First-principles data

B2GP-PLYP-D3(BJ)//ωB97X-D3(BJ) gives the gas-phase dissociation NFBr → NF + Br (remark: not checked against measurements) a bond dissociation energy at 0 K of 1.33 eV. PBEsol gives Pᵢ migration in fluorite calcium fluoride (path: the lowest for long-range travel within one plane, charge -1) (remark: a rival form or path lies close; not checked against measurements) a migration volume (positive if pressure raises the barrier) of -1.5 Å³, a slope of the migration barrier with tensile biaxial strain in the (001) plane (minimum over orientations) of -92 meV/%, a slope of the migration barrier with tensile biaxial strain in the (001) plane (maximum over orientations) of 64 meV/%, a slope of the migration barrier with tensile strain under uniaxial stress along [110] (minimum over orientations) of -133 meV/% and a slope of the migration barrier with tensile strain under uniaxial stress along [110] (maximum over orientations) of 85 meV/%. HSE06 ΔSCF on r2SCAN+rVV10 geometries predicts that an N atom (in C6H14NSi; bonded to 2 C and Si; accepting an H bond from O) of the adsorbed product of the step O-H* + SiMe3(NC4H8) → O-SiMe2(NC4H8)* + CH4 on (101) face of alpha-cristobalite SiO₂ carrying 4.9 hydroxyls per square nanometre as single silanols (surface coverage 0.61 nm⁻²) (remark: its lab check passed, but had no case like this; the product may have lower forms) has a core-level N 1s binding energy (from the vacuum level of the adsorbate-free surface, calibrated to one measured line) of 404.33 eV. harmonic transition-state theory on r2SCAN+rVV10//rev-vdW-DF2 predicts that the reaction CH3CH(CH3)NCHCHNC(CH3)CH3* → CH3CH(CH3)NCHCHNC(CH2)CH3* + H* on Ni/Si-terminated NiSi(111) (remark: the same calculation in rev-vdW-DF2 missed its lab check on barriers; the surface itself rearranges) has a log10 of the forward rate constant in s⁻¹ (200 °C) of 3.7, a log10 of the forward rate constant in s⁻¹ (300 °C) of 5.3 and a log10 of the forward rate constant in s⁻¹ (400 °C) of 6.5. r2SCAN+rVV10//rev-vdW-DF2 predicts that Mo(N(CH3)2) adsorbed on Si-terminated tetragonal MoSi2(112) (remark: the same calculation in rev-vdW-DF2 missed its lab check) has a formation energy (against Mo(s), CH4(g), NH3(g) and H2(g)) of 1.07 eV. PBEsol on rescaled r2SCAN geometries predicts that a freestanding 1.42 nm thick membrane with (110) surface orientation, made of nickel monoaluminide (Pm3̄m) (thickness of 7 atomic planes) (remark: this method missed its lab check on elements' work functions) has a work function of 4.83 eV. HSE06 on r2SCAN geometries predicts that a Ga atom (bonded to 4 O; 2.72 Å from the defect) at an O vacancy holding one H (charge -1; as H on metal; the missing O was bonded to 2 In and 1 Zn; nearest metals In at 2.1 Å, In at 2.1 Å, Zn at 2.2 Å, Zn at 2.7 Å and Zn at 3.6 Å) in amorphous InGaZnO4 of low density (4.75 g/cm³) (remark: such values missed their lab check; a learned potential made the glass; metals trap two of the electrons, and in HSE06 such forms are almost never as stable as charge +1) has a quadrupole coupling C_Q of ⁷¹Ga of 15.5 MHz. transition-state theory on rev-vdW-DF2//r2SCAN+rVV10 gives the reaction Ru(EtCp)(NC4H4) → C11H12NRu* + H* (by C-H scission; Ru(EtCp)(NC4H4) = (ethylcyclopentadienyl)(pyrrolyl)ruthenium) at a full inhibitor layer of (dimethylamino)trimethylsilane (bound by SiMe3(NMe2) → SiC5H14N* + ½ H2; 1.9 per nm²) on bare (0001) face of ruthenium (1.57 nm² supercell, gas pressure 10 Pa) (remark: not checked against measurements; assumes that the H is carried off; from a constrained structure, not a true saddle; the inhibitors move aside, over an unknown barrier; the top may be a constrained point on the way into the layer; with estimated vibrations) a log10 of the net rate per site in s⁻¹, ignoring competing reactions (150 °C) of -4.4, a log10 of the net rate per site in s⁻¹, ignoring competing reactions (250 °C) of -3.9 and a log10 of the net rate per site in s⁻¹, ignoring competing reactions (350 °C) of -3.6. ωB97M-V//ωB97X-D3(BJ) predicts that the electron-induced dipolar dissociation of gaseous OsOCl₄ into O⁻ and OsCl₄⁺ (remark: not checked against measurements) has a thermochemical threshold energy at 0 K of 12.12 eV. rev-vdW-DF2//r2SCAN+rVV10 gives the removal of one surface atom as Cu(g) on initially clean Cu(111) after adsorption of 9.1 N atoms per nm² (0.66 nm² surface cell) (remark: not checked against measurements; a rebuilt layer, which a real surface needn't reach; an upper bound; r2SCAN+rVV10's magnetism here may be an artefact) a removal energy (at the easiest site found, with any ligands taken from the surface) of 3.84 eV. HSE06-D3(BJ)//r2SCAN+rVV10 gives the reaction CF3COOH → O2CCF3* + H* on amorphous HfO₂ surface with an OH density of 6.7 nm⁻² (1.19 nm² supercell) (remark: not checked against measurements; one patch of a glass that a learned potential made; other bonds change too) a reaction energy (from the separated reactants to the adsorbed products) of -1.70 eV. RPBE//rev-vdW-DF2 gives an adlayer of atomic Cl on Mo/N-terminated β-Mo2N(001) (1.08 nm² cell) (remark: not checked against measurements) a mean formation energy per adsorbate (0.9 per nm², against Cl2(g)) of -2.37 eV, a mean formation energy per adsorbate (3.7 per nm², against Cl2(g)) of -2.34 eV, a mean formation energy per adsorbate (5.6 per nm², against Cl2(g)) of -2.31 eV, a mean formation energy per adsorbate (6.5 per nm², against Cl2(g)) of -2.17 eV, a mean formation energy per adsorbate (7.4 per nm², against Cl2(g)) of -2.03 eV and a mean formation energy per adsorbate (9.3 per nm², against Cl2(g)) of -1.81 eV.